First-principles data

Compound	Symmetry	Theory	Bulk modulus K [GPa]
Mn6AlP4	P-6m2	r²SCAN	114
CuMn2Fe3(PO4)6	P1, No. 1	r2SCAN+U	112
TbCo12B6	R-3m, No. 166	r²SCAN	218
La3PI3	I4132, No. 214	r2SCAN+rVV10	39